Simulation summary

Calculations on hexagonal Ag$_{8}$CrO$_{6}$ [P6$_{3}$cm, No. 185] with DFT-r2SCAN yield a magnetization M of 0.10 μB/atom.

With HSE06@PBE, we obtain for cubic strontium difluoride a calculated energy band gap of 9.16 eV.

With rev-vdW-DF2, we obtain for FeSe [Fm-3m] (remark: not the ground state) a magnetization M of 1.48 μB/atom.

Calculations on trigonal Hf$_{3}$Mo$_{3}$C$_{2}$N$_{4}$ [P3m1, No. 156] (+0.75% biaxial strain in the (11-20) plane) with PET-MAD-S 1.6 (machine-learned potential) yield an atomic volume of 11.3 Å³/atom.